DFT-r2SCAN run on KBiSSe (R3m), R3m order with 50% unlike pairs finished: electron effective mass m* = 0.23 m₀
DFT-HSE06 run on BaZnGe2O6 (No. 148), at the lattice parameters of SrZnGe2O6 finished: electron effective mass m* = 0.38 m₀
SOGGA11 run on C4H4O2 (No. 4), under 1 GPa finished: electron effective mass m* = 2.37 m₀
DFT-HSE06 run on Li3TaSe4 (No. 121) finished: electron effective mass m* = 1.24 m₀
DFT-PBEsol run on Mg2SnO4 (No. 12), ε_[100] = +1.5%, uniaxial finished: electron effective mass m* = 0.29 m₀
DFT-PBEsol run on Al2CO (No. 166) finished: electron effective mass m* = 0.28 m₀
TASK run on AgInP2SeS5 (P1) finished: electron effective mass m* = 0.48 m₀
DFT (LDA) run on C4O6 (No. 14) finished: electron effective mass m* = 5.49 m₀